DFT results

When Ca2RhHfO6 (P21/c) is calculated with r2SCAN (remark: without LO-TO splitting), the highest zone-center phonon frequency is 774 cm-1.

We ran r2SCAN on SrHfSi2O7 (C2) (remark: without LO-TO splitting) and found that its highest zone-center phonon frequency is 984 cm-1.

We ran r2SCAN on RbLuBeF6 (P21/m) (remark: without LO-TO splitting) and found that its highest zone-center phonon frequency is 851 cm-1.

When MnGaAlSe4 (I-4) is calculated with r2SCAN+rVV10 (remark: without LO-TO splitting), the highest zone-center phonon frequency is 364 cm-1.